r2SCAN+D3(BJ) gives a neutral indium monovacancy (site 1 of 2) in Y12In3Al (space group P4/mmm, tetragonal) (32-atom cell) an electronic DOS in a window of about ±0.4 eV centered on the Fermi energy of 1.296 states/eV per atom. DFT-PBEsol gives HfTiNbN3 (space group P3m1, trigonal) a B0 of 297 GPa. DFT-r2SCAN predicts that Ag substituting for Ca in CaCuO2 (space group P4/mmm) (1 in 8) has an a-axis length of 3.813 Å, a c-axis lattice parameter of 3.208 Å, a doped-site bond distance d_avg, averaged over the 8 nearest neighbours of 2.608 Å and a relative variation of the volume per atom of 0.333 %. BEEF-vdW predicts that the (010) surface of Sc6IrCo5 (space group Cmmm) (6.6 Å film) (remark: doubtful) has a magnetic moment per atom of 0.14 μB per atom. DFT-PBEsol gives LaGa2 (space group P6/mmm, hexagonal) a B0 of 74 GPa. DFT-HSE06 predicts that W3CoB3 (space group Cmcm, orthorhombic) has an electronic DOS in a window of about ±0.4 eV centered on the Fermi energy of 0.304 states/eV per atom. r2SCAN+D3(BJ) predicts that LaHI2 (space group Cmcm) has a volume of 30.1 Å3/atom. vdW-DF2 predicts that Au substituting for Pt (site 1 of 7) in Ru5Pt7 (space group Cm) (1 in 21) has an electronic DOS in a window of about ±0.4 eV centered on the Fermi energy of 1.075 states/eV per atom.